Computed values

compound, space group, method, average DOS within approximately ±0.2 eV of the Fermi level [states/eV per atom]
PbGe₉, "Imm2, #44", DFT-PBEsol, 0.063